Computed values

Crystal  Symmetry  System  Functional  Remark  Result
Al<sub>3</sub>B<sub>5</sub>N<sub>8</sub>  Cm, No. 8  uniaxially strained by -1% along [100]  PET-OMat-S (machine-learned potential)  -  strain-induced change in total energy 1.286 meV atom⁻¹; uniaxial normal stress (compression negative) -5.207 GPa
RhCu<sub>2</sub>Al<sub>6</sub>  C2/m, No. 12  uniaxially strained by -2% along [100]  PET-OMat-S (machine-learned potential)  -  strain-induced change in total energy 2.544 meV atom⁻¹; uniaxial normal stress (compression negative) -2.481 GPa
Sn<sub>2</sub>GeSi<sub>7</sub>  R3m, No. 160  (0001) in-plane biaxial strain of +3%  GFN1-xTB (tight binding)  -  strain-induced change in total energy 15.08 meV atom⁻¹; average of the two in-plane principal stresses (tension taken as positive) 3.279 GPa
SnPb2Si3Ge6  P31m  -1.6% biaxial strain in the (0001) plane  MS2  -  strain-induced change in total energy 6.080 meV atom⁻¹; average of the two in-plane principal stresses (tension taken as positive) -2.374 GPa
Cs<sub>2</sub>LiInCl<sub>6</sub>  R-3m, No. 166  (0001) biaxial strain, ε<sub>∥</sub> = +1.6%, ε<sub>⊥</sub> = 0  PET-OMAD-S+D3(BJ) (machine-learned potential)  -  strain-induced change in total energy 2.164 meV atom⁻¹; average of the two in-plane principal stresses (tension taken as positive) 0.800 GPa
SrCaO<sub>2</sub>  R-3m, No. 166  uniaxially strained by -2.4% along [0001]  MACE-MPA-0 (machine-learned potential)  -  strain-induced change in total energy 4.521 meV atom⁻¹; uniaxial normal stress (compression negative) -3.765 GPa
4H-SiC  -  (0001) in-plane biaxial strain of -0.8%  GFN1-xTB (tight binding)  -  strain-induced change in total energy 2.252 meV atom⁻¹; average of the two in-plane principal stresses (tension taken as positive) -4.035 GPa
CdHg2ZnTe4  Pmm2  -1.2% uniaxial strain along [001]  r2SCAN  -  strain-induced change in total energy 0.417 meV atom⁻¹; uniaxial normal stress (compression negative) -0.314 GPa
Se  P3<sub>1</sub>21, No. 152  (0001) in-plane biaxial strain of -3%  PET-OMat-S+D3(BJ) (machine-learned potential)  -  strain-induced change in total energy 4.495 meV atom⁻¹; average of the two in-plane principal stresses (tension taken as positive) -0.967 GPa
TiTaNbN<sub>3</sub>  Imm2, No. 44  (010) in-plane biaxial strain of +1.2%  SevenNet-0 (machine-learned potential)  -  strain-induced change in total energy 5.041 meV atom⁻¹; average of the two in-plane principal stresses (tension taken as positive) 6.215 GPa
Sn<sub>3</sub>Ge<sub>4</sub>Si<sub>3</sub>  Cm, No. 8  (11-20) in-plane biaxial strain of +1%  r2SCAN  -  strain-induced change in total energy 1.894 meV atom⁻¹; average of the two in-plane principal stresses (tension taken as positive) 1.349 GPa
ZrO<sub>2</sub>  Pca2<sub>1</sub>, No. 29  uniaxially strained by +1.2% along [100]  PBEsol  -  strain-induced change in total energy 1.472 meV atom⁻¹; uniaxial normal stress (compression negative) 3.481 GPa
wurtzite GaP  -  (0001) biaxial strain, ε<sub>∥</sub> = +3%, ε<sub>⊥</sub> = 0  PBE+D2  -  strain-induced change in total energy 22.79 meV atom⁻¹; average of the two in-plane principal stresses (tension taken as positive) 5.689 GPa
Hg<sub>2</sub>SSe  P3m1, No. 156  (0001) in-plane biaxial strain of -2%  WC  -  strain-induced change in total energy 5.383 meV atom⁻¹; average of the two in-plane principal stresses (tension taken as positive) -1.555 GPa
FePtPdNi  Pmmm, No. 47  (001) in-plane biaxial strain of -1.2%  EAM (force field)  -  strain-induced change in total energy 2.079 meV atom⁻¹; average of the two in-plane principal stresses (tension taken as positive) -2.213 GPa
Ti<sub>2</sub>Sn  P6<sub>3</sub>/mmc, No. 194  (0001) in-plane biaxial strain of -1%  PET-OMat-S (machine-learned potential)  -  strain-induced change in total energy 3.516 meV atom⁻¹; average of the two in-plane principal stresses (tension taken as positive) -3.126 GPa
alumotantite (AlTaO<sub>4</sub>)  -  (100) in-plane biaxial strain of -3%  PBE  doubtful  strain-induced change in total energy 24.24 meV atom⁻¹
TiAsCl  P3m1  -0.5% biaxial strain in the (0001) plane  PBE+D3(BJ)  -  strain-induced change in total energy 0.541 meV atom⁻¹; average of the two in-plane principal stresses (tension taken as positive) -0.635 GPa
Hf<sub>2</sub>ZrTiSi<sub>4</sub>  Pm, No. 6  (001) in-plane biaxial strain of +1.5%  PET-MAD-S 1.6 (machine-learned potential)  -  strain-induced change in total energy 5.846 meV atom⁻¹; average of the two in-plane principal stresses (tension taken as positive) 3.678 GPa
FeWN2  P-6m2  +0.75% shear strain between [11-20] and [0001]  SevenNet-l3i5 (machine-learned potential)  -  strain-induced change in total energy 0.052 meV atom⁻¹; shear stress σ<sub>s</sub> 0.220 GPa
In7GaAsSb7  R3m  +2.4% uniaxial strain along [0001], other dimensions held  PBE  -  strain-induced change in total energy 4.491 meV atom⁻¹; uniaxial normal stress (compression negative) 1.704 GPa
K<sub>2</sub>TaVO<sub>6</sub>  Amm2, No. 38  (001) in-plane biaxial strain of -1.5%  PET-OMAD-S (machine-learned potential)  -  strain-induced change in total energy 5.428 meV atom⁻¹; average of the two in-plane principal stresses (tension taken as positive) -4.822 GPa
HfSiSe  P4/nmm, No. 129  (001) biaxial strain, ε<sub>∥</sub> = +2%, ε<sub>⊥</sub> = 0  PBEsol  doubtful  strain-induced change in total energy 12.05 meV atom⁻¹
Ba<sub>2</sub>TiRuO<sub>6</sub>  P4/mmm, No. 123  (001) in-plane biaxial strain of -2%  PBEsol  doubtful  strain-induced change in total energy 12.66 meV atom⁻¹